Computed values

WZrS4 in P-6m2 by PET-MAD-S 1.6 (machine-learned potential) (remark: doubtful: it includes the strain energy of another functional's geometry) => ΔEf -1.18 eV per atom
olivine lithium magnesium phosphate by DFT (PBEsol) => ΔEf -2.66 eV per atom
Mg2LiGe in F-43m, no. 216 by r2SCAN meta-GGA => ΔEf -0.12 eV per atom
CoTiSn in P63/mmc, no. 194 by RPBE (remark: doubtful: it includes the strain energy of another functional's geometry) => ΔEf -0.21 eV per atom
Sc2O2Te in I4/mmm, no. 139 by DFT (PBE) => ΔEf -2.73 eV per atom
Ba3HfPb2O9 in P4/mmm, no. 123 by DFT (PBE) => ΔEf -2.23 eV per atom
PbB2SiO6 in R-3, no. 148 by MACE-MPA-0 (machine-learned potential) => ΔEf -2.39 eV per atom
Al5C3P in P63mc, no. 186 by PET-MAD-S 1.6 (machine-learned potential) => ΔEf -0.25 eV per atom
CuMnSb in I-4m2, no. 119 by DFT (PBEsol) => ΔEf 0.23 eV per atom
Bi3AlO6 in R3, no. 146 by SevenNet-l3i5 (machine-learned potential) => ΔEf -1.55 eV per atom
SnPtTe4 in P3m1, no. 156 by DFT (PBEsol) (remark: doubtful: it includes the strain energy of another functional's geometry) => ΔEf -0.28 eV per atom
Mg4SSe3 in Pm by DFT (PBEsol) => ΔEf -1.27 eV per atom
niobium dioxyfluoride in Amm2, no. 38 by vdW-DF-cx => ΔEf -2.88 eV per atom
GeSi3O8 in R3m by MACE-MPA-0 (machine-learned potential) => ΔEf -2.64 eV per atom
AuSbSe2 in P3m1, no. 156 by DFT (PBEsol) => ΔEf 0.08 eV per atom
BaHgTe2 in R-3m, no. 166 by revPBE => ΔEf -0.93 eV per atom
Si3Sb4 in P31c, no. 159 by r2SCAN+D3(BJ) (remark: doubtful: it includes the strain energy of another functional's geometry) => ΔEf 0.36 eV per atom
MnFePtNi5 in Pmmm, no. 47 by SevenNet-0 (machine-learned potential) => ΔEf -0.07 eV per atom
CdIn2GeO4 in P-3m1, no. 164 by SevenNet-0 (machine-learned potential) (remark: doubtful: it includes the strain energy of another functional's geometry) => ΔEf -0.90 eV per atom
RhCo3 in P-6m2, no. 187 by revPBE (remark: doubtful: it includes the strain energy of another functional's geometry) => ΔEf 0.04 eV per atom
Hg3SeTe2 in P3m1 by DFT (PBEsol) => ΔEf -0.15 eV per atom
Sc3In2Al3N8 in Cm by DFT-LDA (remark: doubtful: it includes the strain energy of another functional's geometry) => ΔEf -1.38 eV per atom
potassium plumbite in Immm, no. 71 by AM05 => ΔEf -1.05 eV per atom
Na2NiC2O6 in R-3, no. 148 by PBE+U => ΔEf -1.89 eV per atom